{"compound": "(112̄0) alpha-GeTe surface", "space_group": "R3m", "system": "thickness t = 10.6 Å", "method": "HSEsol", "conduction band minimum below the vacuum level [eV]": 4.27, "measured": "GeTe (R3m): electron affinity = 4.2 eV (2e+20 carriers per cm³, from Al-Al2O3-GeTe junction, tunnelling)"}
{"compound": "Ba2ScTaS6", "space_group": "R-3", "method": "DFT (PBEsol)", "remark": "doubtful: it includes the strain energy of another functional's geometry", "formation energy from the elements [eV per atom]": -1.72}
{"compound": "(100) LiBeP surface", "space_group": "P4/nmm", "system": "thickness t = 3.6 Å", "method": "HSE06@PBE", "calculated direct band gap [eV]": 2.496}
{"compound": "(100) PtNiSiGe surface", "space_group": "P2₁", "system": "thickness t = 10.8 Å", "method": "r2SCAN meta-GGA", "density of states within about 0.2 eV of the Fermi energy [states/eV per atom]": 0.370}
{"compound": "(112̄0) ordered Ge₀.₇₅Si₀.₂₅ surface", "space_group": "P3m1", "system": "6.0 Å slab, dangling bonds saturated with H", "method": "optB88-vdW", "calculated direct band gap [eV]": 2.272}
{"compound": "Nb₄C₃N", "space_group": "P6̄m2", "method": "r2SCAN meta-GGA", "length of lattice vector a [Å]": 6.061, "c lattice constant [Å]": 2.862}
{"compound": "Mo3ReS4Te4", "space_group": "Pm", "method": "DFT (PBEsol)", "remark": "doubtful: it includes the strain energy of another functional's geometry", "formation energy from the elements [eV per atom]": -0.51}
{"compound": "InGa₃GeO₈", "space_group": "P1", "system": "neutral Oᵢ defect, 26 atoms/cell", "method": "HSE06@PBE", "calculated max. energy gap near EF [eV]": 3.271, "calculated highest occupied to lowest unoccupied eigenvalue gap [eV]": 3.271}
{"compound": "TaMoCo₆", "space_group": "Amm2", "method": "r2SCAN meta-GGA", "remark": "doubtful: the average over energy may be far from the value at the Fermi level itself, and can even change the other way", "density of states within about 0.4 eV of the Fermi energy [states/eV per atom]": 0.690}
{"compound": "K₃Ta₂NbO₉", "space_group": "P4/mmm", "system": "neutral Fᵢ defect, vs. pure elements, 30 atoms/cell", "method": "DFT (PBE)", "remark": "doubtful: it includes the strain energy of another functional's geometry", "E_f [eV]": 0.74}
{"compound": "AsP₃", "space_group": "R3̄m", "method": "r2SCAN+D3(BJ)", "density of states within about 0.4 eV of the Fermi energy [states/eV per atom]": 0.150, "enthalpy of mixing ΔH_mix with respect to pure R3̄m arsenic and R3̄m phosphorus [meV per atom]": 32.63, "Voigt-Reuss-Hill Poisson ratio ν_VRH": 0.192}
{"compound": "MoNiSi", "space_group": "F-43m", "system": "(110) surface, 5.9 Å film", "method": "DFT (PBE)", "mean nearest-neighbour (NN) spacing [Å]": 2.376, "film thickness measured between the outermost atomic centers [Å]": 4.053, "minimum interatomic distance [Å]": 2.325}